Computed values

## gaseous CoS, name: cobalt monosulfide
ωB97X-D3(BJ) results
r(Co-S): 1.979 Å